Compound & Case & Functional & Remark & Result \\
\hline
amorphous InGaZnO4 (cooled at 3 K/ps) & O atom (bonded to 3 In and 1 Zn; 3.22 Å from the defect) at interstitial H (charge +1; as a hydroxyl; nearest metals Ga at 2.5 Å, In at 2.7 Å, Ga at 2.9 Å, In at 3.1 Å and Zn at 3.1 Å) & r²SCAN & such values missed their lab check; a learned potential made the glass & quadrupole coupling C_Q of ¹⁷O -1.47 MHz; field-gradient asymmetry η 0.53 \\
amorphous Ga2O3 & O atom (bonded to 3 Ga; 3.89 Å from the defect) at an O vacancy holding two H (charge +2; as one H on metal and a hydroxyl; the missing O was bonded to 3 Ga; nearest metals Ga at 1.7 Å, Ga at 2.1 Å, Ga at 2.9 Å, Ga at 3.3 Å and Ga at 3.4 Å) & LAK on r2SCAN geometries & such values missed their lab check; a learned potential made the glass & quadrupole coupling C_Q of ¹⁷O 5.04 MHz \\
amorphous InGaO_x (In/Ga = 1/5) & O atom (bonded to 1 In and 2 Ga at 1.84 to 2.14 Å), quenched, defect-free, sample ID 8 & r2SCAN with semicore states & such values missed their lab check; a learned potential made the glass & quadrupole coupling C_Q of ¹⁷O 5.35 MHz \\
amorphous InZnO_x (In/Zn = 1/3) & O atom (bonded to 1 In and 3 Zn at 1.95 to 2.08 Å) (the lower in coupling of 2 such), quenched, defect-free, sample ID 5 & r2SCAN with semicore states & such values missed their lab check; a learned potential made the glass & quadrupole coupling C_Q of ¹⁷O 1.62 MHz \\
amorphous Ga-Zn oxide (Ga:Zn = 1:5) & O atom (bonded to 1 Ga and 2 Zn; 3.06 Å from the defect) at an O vacancy (charge +2; the missing O was bonded to 1 Ga and 3 Zn; nearest metals Zn at 2.0 Å, Zn at 2.4 Å, Zn at 2.6 Å, Ga at 2.6 Å and Zn at 3.0 Å) & HSE06 on r2SCAN geometries & such values missed their lab check; a learned potential made the glass & quadrupole coupling C_Q of ¹⁷O 2.88 MHz \\
amorphous phase of In-Ga-Zn-O with 2:1:2 cation stoichiometry & O atom (bonded to 1 In, 1 Ga and 2 Zn at 1.87 to 2.57 Å), quenched, defect-free, sample ID 6 & LAK on r2SCAN geometries & such values missed their lab check; a learned potential made the glass & quadrupole coupling C_Q of ¹⁷O -2.66 MHz \\
amorphous InGaO_x (In/Ga = 1/2) & O atom (of a hydroxyl; neighbours Ga at 1.86 Å (which has 4 O), Ga at 1.88 Å (5 O); H at 0.994 Å; 0.99 Å from the defect) at interstitial H (charge +1; as a hydroxyl; nearest metals Ga at 2.5 Å, Ga at 2.6 Å, Ga at 2.8 Å, Ga at 2.9 Å and In at 3.1 Å) & HSE06 on r2SCAN geometries & such values missed their lab check; a learned potential made the glass; includes a lasting rearrangement of the glass & quadrupole coupling C_Q of ¹⁷O 6.75 MHz; field-gradient asymmetry η 0.62 \\
amorphous GaZnO_x (Ga/Zn = 1/2) & O atom (bonded to 1 Ga and 3 Zn; 2.89 Å from the defect) at an O vacancy (charge +2; the missing O was bonded to 1 Ga and 3 Zn; nearest metals Zn at 2.3 Å, Zn at 2.8 Å, Zn at 3.3 Å, Zn at 3.3 Å and Zn at 3.6 Å) & r²SCAN & such values missed their lab check; a learned potential made the glass; includes a lasting rearrangement of the glass & quadrupole coupling C_Q of ¹⁷O 2.54 MHz; field-gradient asymmetry η 0.87 \\
amorphous InGaO_x (In/Ga = 2/1) & O atom (bonded to 3 In and 1 Ga; 2.96 Å from the defect) at interstitial H (charge +1; as a hydroxyl; nearest metals In at 2.5 Å, In at 2.6 Å, In at 2.8 Å, Ga at 2.9 Å and In at 3.0 Å) & r²SCAN & such values missed their lab check; a learned potential made the glass; includes a lasting rearrangement of the glass & quadrupole coupling C_Q of ¹⁷O -2.30 MHz; field-gradient asymmetry η 0.34 \\
amorphous In2O3 & O atom (bonded to 4 In; 3.99 Å from the defect) (the lower in coupling of 2 such) at interstitial H (charge -1; as a hydroxyl; nearest metals In at 2.4 Å, In at 2.5 Å, In at 2.7 Å, In at 2.9 Å and In at 2.9 Å) & r²SCAN & such values missed their lab check; a learned potential made the glass; it may ionize in a larger cell; metals trap two of the electrons, and in HSE06 such forms are almost never as stable as charge +1; includes a lasting rearrangement of the glass & quadrupole coupling C_Q of ¹⁷O 2.23 MHz; field-gradient asymmetry η 0.55 \\
amorphous phase of In-Ga-Zn-O with 1:3:6 cation stoichiometry & O atom (neighbours Zn at 1.93 Å (which has 4 O), Zn at 1.97 Å (4 O), Zn at 1.98 Å (3 O), Zn at 2.01 Å (3 O); 1.94 Å from the defect) at an O vacancy with one H 4.2 Å away (charge -1; as H on metal; the missing O was bonded to 1 Ga and 3 Zn; the metals nearest to the vacant site are Zn at 1.4 Å, Zn at 1.4 Å, Zn at 1.6 Å, Zn at 3.4 Å and Zn at 3.4 Å) & HSE06 on r2SCAN geometries & such values missed their lab check; a learned potential made the glass; metals trap two of the electrons, and in HSE06 such forms are almost never as stable as charge +1; the sign means little, as η is near 1 & quadrupole coupling C_Q of ¹⁷O -2.27 MHz; field-gradient asymmetry η 0.85 \\
amorphous In-Ga-Zn oxide (In:Ga:Zn = 1:3:2) & O atom (bonded to 2 Ga and 1 Zn; 3.91 Å from the defect) at interstitial H (charge -1; as H on metal; nearest metals Ga at 1.6 Å, Zn at 1.8 Å, Ga at 3.1 Å, In at 3.2 Å and Ga at 3.3 Å) & r²SCAN & such values missed their lab check; a learned potential made the glass; usually not the lowest form at this charge & quadrupole coupling C_Q of ¹⁷O 5.92 MHz; field-gradient asymmetry η 0.25 \\
amorphous In-Ga-Zn oxide (In:Ga:Zn = 1:2:1) & O atom (bonded to 1 In, 1 Ga and 1 Zn; 3.30 Å from the defect) at interstitial H (charge -1; as H on metal; nearest metals Ga at 1.6 Å, Zn at 2.1 Å, In at 2.8 Å, Zn at 3.0 Å and Zn at 3.2 Å) & LAK on r2SCAN geometries & such values missed their lab check; a learned potential made the glass; usually not the lowest form at this charge & quadrupole coupling C_Q of ¹⁷O 4.07 MHz \\
amorphous InGaO_x (In/Ga = 3/1) & O atom (bonded to 1 In and 2 Ga; 3.08 Å from the defect) at interstitial H (charge -1; as H on metal; nearest metals In at 1.9 Å, In at 2.0 Å, Ga at 2.7 Å, In at 3.2 Å and In at 3.2 Å) & r²SCAN & such values missed their lab check; a learned potential made the glass; usually not the lowest form at this charge; includes a lasting rearrangement of the glass; the sign means little, as η is near 1 & quadrupole coupling C_Q of ¹⁷O -4.49 MHz; field-gradient asymmetry η 0.90 \\
amorphous InZnO_x (In/Zn = 2/1) & O atom (bonded to 3 In and 1 Zn; 3.72 Å from the defect) at interstitial H (charge +1; as a hydroxyl; nearest metals Zn at 2.4 Å, In at 2.5 Å, Zn at 2.5 Å, In at 2.9 Å and Zn at 3.1 Å) & HSE06 on r2SCAN geometries & such values missed their lab check; a learned potential made the glass & quadrupole coupling C_Q of ¹⁷O -1.98 MHz \\
amorphous In-Ga oxide (In:Ga = 1:1) & O atom (bonded to 3 Ga; 2.92 Å from the defect) at an O vacancy holding one H (charge -1; as H on metal; the missing O was bonded to 1 In and 2 Ga; nearest metals Ga at 1.7 Å, In at 2.0 Å, Ga at 3.0 Å, Ga at 3.5 Å and Ga at 3.5 Å) & r²SCAN & such values missed their lab check; a learned potential made the glass; it may ionize in a larger cell; metals trap two of the electrons, and in HSE06 such forms are almost never as stable as charge +1; includes a lasting rearrangement of the glass & quadrupole coupling C_Q of ¹⁷O 3.95 MHz; field-gradient asymmetry η 0.67 \\